At the DFT (r2SCAN) level, Ta5VMo6 (Immm) shows a lightness in the CIE L*a*b* color space of 78, an a* value of 1, a b* value of 0.00 and a CIELAB chroma C* of 1.
According to DFT (r2SCAN), Ba2InO4 (I4/mmm) has a lightness in the CIE L*a*b* color space of 41, an a* value of 15, a b* value of 0.00 and a CIELAB chroma C* of 15.
According to DFT (r2SCAN), Pd9Cu2Sb (P4/mmm) has a lightness in the CIE L*a*b* color space of 84, an a* value of 1, a b* value of 3 and a CIELAB chroma C* of 3.
According to DFT (r2SCAN), MgSrZn (P4/nmm) has a lightness in the CIE L*a*b* color space of 87, an a* value of -4, a b* value of 10 and a CIELAB chroma C* of 11.